Al7BN8 (#8), interstitial Pt (Pt_{i}), alloy with an ordered atomic arrangement; DD-RSH-CAM (remark: a lower state may be missing; spin-orbit coupling matters here, and is left out; less sure for a partly filled d or f shell; this method missed its lab check); (2−/0) thermodynamic transition level above the valence band edge: 5.26 eV; (2−/0) thermodynamic transition level below the conduction band edge: 0.63 eV
ordered GeSe0.75S0.25 (#2), Sn atom occupying a S lattice site (Sn_{S}), alloy with an ordered atomic arrangement; DD-RSH-CAM; (0/2+) thermodynamic transition level above the valence band edge: 0.36 eV; (0/2+) thermodynamic transition level below the conduction band edge: 1.05 eV
hexagonal La2O3 (P-3m1), F on O's site next to a vacancy of O, in its lowest form at each charge; DD-r2SCAN (remark: the spin is unsure; not checked against measurements); (2−/1−) thermodynamic transition level above the valence band edge: 5.44 eV; pressure coefficient of the energy separation from the VBM up to the (-1/-2) level: 20 meV/GPa; d(EC − ET)/dp, -1/-2 level: -17 meV/GPa
MgZnO2 (Pmc21), Nb on Zn's site, an ordered alloy; DD-RSH-CAM (remark: less sure for a partly filled d or f shell; the host's gap may be too wide); (2+/3+) thermodynamic transition level above the valence band edge: 3.38 eV; (2+/3+) thermodynamic transition level below the conduction band edge: 2.35 eV; (1+/2+) thermodynamic transition level above the valence band edge: 4.47 eV; (1+/2+) thermodynamic transition level below the conduction band edge: 1.26 eV
B1 lead monoselenide, N atom occupying a Se lattice site (N_{Se}); DD-RSH-CAM + a hydrogenic model with r2SCAN's band mass (remark: spin-orbit coupling matters here, and is left out; this method missed its lab check); (1−/0) thermodynamic transition level above the valence band edge: 0.00 eV; (1−/0) thermodynamic transition level below the conduction band edge: 0.54 eV
C (Fd-3m), vacancy of C next to a vacancy of C, net spin 1 μB at charge -1 and 0 μB at charge -2; DD-r2SCAN (remark: the spin is unsure; may be a broken-symmetry spin state); (2−/1−) thermodynamic transition level above the valence band edge: 3.21 eV; (2−/1−) thermodynamic transition level below the conduction band edge: 2.37 eV
diamond cubic elemental silicon (#227), S–Se complex (S_{Si}–Se_{Si}), M_tot = 0 μ_B at q = +2, M_tot = 1 μ_B at q = +1; DD-r2SCAN; (1+/2+) thermodynamic transition level above the valence band edge: 0.71 eV; (1+/2+) thermodynamic transition level below the conduction band edge: 0.44 eV
hexagonal cadmium(II) selenide, interstitial Pd (Pd_{i}); r2SCAN+rVV10 with HSE06 band edges (remark: a lower state may be missing; spin-orbit coupling matters here, and is left out; less sure for a partly filled d or f shell; a charge may not be stable); (1+/2+) thermodynamic transition level above the valence band edge: 0.05 eV; (1+/2+) thermodynamic transition level below the conduction band edge: 1.53 eV
ordered Ga0.5Al0.5Sb (#115), interstitial Ti (Ti_{i}), alloy with an ordered atomic arrangement; DFT-HSE06 (remark: a lower state may be missing; spin-orbit coupling matters here, and is left out; less sure for a partly filled d or f shell; a charge may not be stable; this method missed its lab check); (1+/2+) thermodynamic transition level above the valence band edge: 0.24 eV; (1+/2+) thermodynamic transition level below the conduction band edge: 0.85 eV
ordered Hf0.5Zr0.5O2 (#7), N–Sr complex (N_{O}–Sr_{Hf}), ordered phase of the alloy, minimum-energy defect configuration at each q; DD-r2SCAN (remark: not checked against measurements); (0/1+) thermodynamic transition level above the valence band edge: 2.36 eV; pressure coefficient of the energy separation from the VBM up to the (+1/0) level: 12 meV/GPa; d(EC − ET)/dp, +1/0 level: 2 meV/GPa
orthorhombic yttrium(III) fluoride (#62), H atom occupying a F lattice site (H_{F}), Wyckoff site 8d, coordinated by 3 Y and 8 F at an average distance of 2.55 Å; DD-RSH-CAM (remark: the carriers may be the host's own; a charge may not be stable; the host's gap may be too wide); (2−/0) thermodynamic transition level above the valence band edge: 11.94 eV; (2−/0) thermodynamic transition level below the conduction band edge: 1.58 eV; (3−/2−) thermodynamic transition level above the valence band edge: 12.00 eV; (3−/2−) thermodynamic transition level below the conduction band edge: 1.51 eV; (4−/3−) thermodynamic transition level above the valence band edge: 12.44 eV; (4−/3−) thermodynamic transition level below the conduction band edge: 1.08 eV
YAG (yttrium aluminium garnet) (#230), vanadium atom occupying an Y lattice site; r2SCAN with HSE06 band edges (remark: less sure for a partly filled d or f shell; the host's gap may be too narrow; this method missed its lab check); (1+/2+) thermodynamic transition level above the valence band edge: 1.20 eV; (1+/2+) thermodynamic transition level below the conduction band edge: 5.06 eV; (0/1+) thermodynamic transition level above the valence band edge: 2.19 eV; (0/1+) thermodynamic transition level below the conduction band edge: 4.06 eV; (1−/0) thermodynamic transition level above the valence band edge: 4.57 eV; (1−/0) thermodynamic transition level below the conduction band edge: 1.68 eV
hafnium(IV) silicate (HfSiO4) (#141), Se atom occupying an O lattice site (Se_{O}); r2SCAN with HSE06 band edges (remark: an unsure finite-size correction; the host's gap may be too narrow); (1+/4+) thermodynamic transition level above the valence band edge: 1.77 eV; (1+/4+) thermodynamic transition level below the conduction band edge: 5.48 eV
silicon carbodiimide nitride (Si2CN4) (#41), interstitial Ta (Ta_{i}); G₀W₀@r2SCAN + r2SCAN relaxation energies (remark: a lower state may be missing; spin-orbit coupling matters here, and is left out; less sure for a partly filled d or f shell; an unsure finite-size correction; the host's gap may be too narrow; not converged with the cell's size; not checked against measurements); (2+/3+) thermodynamic transition level above the valence band edge: 0.94 eV; (1+/2+) thermodynamic transition level above the valence band edge: 2.06 eV
monoclinic HfO2 (P21/c), interstitial Ni, net spin 1 μB at charge +3 and 0 μB at charge +2; DD-r2SCAN (remark: the host itself traps this carrier about as well); (2+/3+) thermodynamic transition level above the valence band edge: 1.07 eV; (2+/3+) thermodynamic transition level below the conduction band edge: 5.51 eV
wurtzite AlN (P63mc), Co on Al's site, net spin 3 μB at charge -1 and 2 μB at charge -2; DFT-r2SCAN (remark: this method missed its lab check); (2−/1−) thermodynamic transition level above the valence band edge: 4.73 eV; (2−/1−) thermodynamic transition level below the conduction band edge: 0.18 eV
ordered Ga0.125Al0.875N (#8), Pd atom occupying a Ga lattice site (Pd_{Ga}), alloy with an ordered atomic arrangement; DFT-HSE06 (remark: less sure for a partly filled d or f shell; the host's gap may be too narrow); (3−/2−) thermodynamic transition level above the valence band edge: 4.34 eV; (3−/2−) thermodynamic transition level below the conduction band edge: 0.89 eV
C-type scandium(III) oxide, interstitial Ni (Ni_{i}); r2SCAN with HSE06 band edges (remark: a lower state may be missing; less sure for a partly filled d or f shell; an unsure finite-size correction; the carriers may be the host's own; a charge may not be stable; the host's gap may be too narrow); (3+/4+) thermodynamic transition level above the valence band edge: 0.47 eV; (3+/4+) thermodynamic transition level below the conduction band edge: 5.23 eV
Ti_W in free-standing monolayer 2H-WS2 under 2% biaxial tensile strain; dielectric-dependent range-separated hybrid r2SCAN (remark: such values missed their lab check); (1−/0) thermodynamic transition level above the valence band edge: 1.06 eV; (1−/0) thermodynamic transition level below the conduction band edge: 1.36 eV; ε(0/-1) vs. vacuum: -5.26 eV; (2−/1−) thermodynamic transition level above the valence band edge: 2.13 eV; (2−/1−) thermodynamic transition level below the conduction band edge: 0.29 eV; ε(-1/-2) vs. vacuum: -4.19 eV
4H-carborundum, B–Be complex (B_{C}–Be_{Si}), energetically preferred configuration in each charge state; DFT-HSE06 (remark: not checked against measurements); (2−/1−) thermodynamic transition level above the valence band edge: 2.12 eV; pressure coefficient of the energy separation from the VBM up to the (-1/-2) level: 0 meV/GPa; d(EC − ET)/dp, -1/-2 level: 3 meV/GPa
zinc blende ZnS (#216), Na–vacancy complex (Na_{Zn}–V_{Zn}), energetically preferred configuration in each charge state; DD-r2SCAN (remark: the pair may not be bound; not checked against measurements); (3−/1−) thermodynamic transition level above the valence band edge: 2.03 eV; pressure coefficient of the energy separation from the VBM up to the (-1/-3) level: 6 meV/GPa; d(EC − ET)/dp, -1/-3 level: 56 meV/GPa
Al4Sb3As (P-43m), P on Al's site, an ordered alloy; G₀W₀@r2SCAN + r2SCAN+rVV10 relaxation energies (remark: spin-orbit coupling matters here, and is left out; a charge may not be stable; not converged with the cell's size; not checked against measurements); (1+/2+) thermodynamic transition level above the valence band edge: 0.38 eV
alpha-aluminium oxide, Ga–vacancy complex (Ga_{Al}–V_{O}), total magnetization (μB): 0 for q = +2, 1 for q = +1, metastable minimum for q = +2; HISS (remark: one charge is never the lowest (negative U); this method missed its lab check); (1+/2+) thermodynamic transition level above the valence band edge: 3.90 eV; (1+/2+) thermodynamic transition level below the conduction band edge: 5.55 eV
inverse spinel dizinc stannate (#91), Ir atom occupying a Zn lattice site (Ir_{Zn}), Wyckoff 4a site, 6-fold coordinated by O, mean neighbour distance 2.13 Å; DFT-HSE06 (remark: spin-orbit coupling matters here, and is left out; less sure for a partly filled d or f shell; the host's gap may be too narrow); (2+/3+) thermodynamic transition level above the valence band edge: 0.33 eV; (2+/3+) thermodynamic transition level below the conduction band edge: 2.98 eV; (1+/2+) thermodynamic transition level above the valence band edge: 1.45 eV; (1+/2+) thermodynamic transition level below the conduction band edge: 1.86 eV
wurtzite gallium mononitride (#186), Ge–Mn complex (Ge_{Ga}–Mn_{Ga}), M_tot = 4 μ_B at q = +1, M_tot = 5 μ_B at q = 0; DD-r2SCAN; (0/1+) thermodynamic transition level above the valence band edge: 1.35 eV; (0/1+) thermodynamic transition level below the conduction band edge: 2.34 eV
ordered Mg0.25Zn0.75Se (#215), As atom occupying a Zn lattice site (As_{Zn}), alloy with an ordered atomic arrangement; r2SCAN with HSE06 band edges (remark: a charge may not be stable; the host's gap may be too narrow); (1+/2+) thermodynamic transition level above the valence band edge: 0.18 eV; (1+/2+) thermodynamic transition level below the conduction band edge: 2.46 eV
Cl_ads on the Se surface of free-standing monolayer 2H-WSSe (Janus); dielectric-dependent range-separated hybrid r2SCAN (remark: depends on the cell's size; a charge is only barely stable; such values missed their lab check); (0/1+) thermodynamic transition level above the valence band edge: 0.02 eV; (0/1+) thermodynamic transition level below the conduction band edge: 2.74 eV; ε(+1/0) vs. vacuum: -6.09 eV
extra Ti atom in organosilicate glass (SiCOH) with one methyl group to each Si, energetically preferred site of each cell, arithmetic mean over cells; DD-PBE0 on r2SCAN geometries (remark: not checked against measurements; the glass is a bond-switching model; this method may prefer other sites); (0/1+) thermodynamic transition level above the valence band edge: 5.94 eV
zinc blende cadmium(II) sulfide (#216), interstitial Ni (Ni_{i}); DFT-HSE06 (remark: a lower state may be missing; less sure for a partly filled d or f shell; this method missed its lab check); (1+/2+) thermodynamic transition level above the valence band edge: 0.76 eV; (1+/2+) thermodynamic transition level below the conduction band edge: 1.35 eV
added Ru atom in a-SiBCN (8% H), energetically preferred site of each cell, arithmetic mean over cells; DD-PBE0 on r2SCAN geometries (remark: not checked against measurements; the glass is a bond-switching model; the guest binds to a flaw of the glass in some cells; charge or spin leaves the guest in some cells); (1+/2+) thermodynamic transition level above the valence band edge: 1.74 eV
GaAl3P4 (P-43m), Nb on Ga's site, an ordered alloy; DD-RSH-CAM (remark: less sure for a partly filled d or f shell); (1+/2+) thermodynamic transition level above the valence band edge: 0.35 eV; (1+/2+) thermodynamic transition level below the conduction band edge: 2.11 eV; (0/1+) thermodynamic transition level above the valence band edge: 0.95 eV; (0/1+) thermodynamic transition level below the conduction band edge: 1.51 eV
orthorhombic antimony(III) selenide, interstitial Ar (Ar_{i}); r2SCAN+rVV10 with HSE06 band edges (remark: the carriers may be the host's own; a lower state may be missing; the guest may have taken a host atom's site); (0/2+) thermodynamic transition level above the valence band edge: 0.43 eV; (0/2+) thermodynamic transition level below the conduction band edge: 0.98 eV